According to HSE06 on r2SCAN geometries, an In atom (bonded to 5 O at 2.12 to 2.31 Å) in low-density a-InGaZnO4 model with ρ = 4.75 g·cm⁻³ (pristine, quenched model 4) (remark: such values missed their lab check, which had only other elements; a learned potential made the glass) has a ¹¹⁵In nuclear quadrupole coupling constant (C_Q) of -183 MHz.